Calculated properties

- the first intermediate in the aqueous cleavage of the Ge-Ge bond of Ge(GeH3)(OH)F-GeH3 (a cluster model of germanium) by water, 3 further explicit waters, in pure water, associative path; at this point: adduct: ωB97M-V/SMD//B3LYP-D4 Wiberg bond index (WBI) for the Ge-Ge bond to the departing group 0.93, partial charge on the central Ge from IAO population analysis 0.93 e, partial charge on the leaving germanium from intrinsic atomic orbital analysis 0.25 e